DFT results

Crystal  Symmetry  Functional  Remark  Magnetic moment per atom [μB/atom]
PuSi2  P6/mmm, no. 191  HSE06  not the ground state  1.9